Simulation summary

When KNiAsO4 (R-3) is calculated with r²SCAN+U (remark: without scattering by spins), the a-axis lattice thermal conductivity κ_lat at 300 K (r2SCAN+U, phonon BTE) is 6.17 W/m-K, the b-axis κL at 300 K from the phonon BTE with r2SCAN+U is 6.17 W/m-K, the lattice thermal conductivity along the c axis at 300 K (BTE, r2SCAN+U) is 2.77 W/m-K, the lattice thermal conductivity along the most conductive direction at 300 K (BTE, r2SCAN+U) is 6.17 W/m-K and the average κL at 300 K without isotope scattering (r2SCAN+U, phonon BTE) is 5.06 W/m-K. When defect spinel Zn2Ti3O8 is calculated with r²SCAN+U, the a-axis lattice thermal conductivity κ_lat at 300 K (r2SCAN+U, phonon BTE) is 8.96 W/m-K, the b-axis κL at 300 K from the phonon BTE with r2SCAN+U is 8.96 W/m-K, the lattice thermal conductivity along the c axis at 300 K (BTE, r2SCAN+U) is 8.96 W/m-K, the lattice thermal conductivity along the most conductive direction at 300 K (BTE, r2SCAN+U) is 8.96 W/m-K, the r2SCAN+U BTE phonon MFP at 50% thermal conductivity accumulation at 300 K is 154.6 nm and the average κL at 300 K without isotope scattering (r2SCAN+U, phonon BTE) is 9.01 W/m-K.